Simulation summary

With PBEsol+D3, we obtain for MgZnO2 (P3m1) (+4.5% uniaxial strain along [0001]) an atomic volume of 12.0 Å³ per atom.
With PBEsol, we obtain for HgMgBi (P4/nmm) (remark: without LO-TO splitting) a highest-frequency Γ mode without LO–TO splitting of 222 cm⁻¹.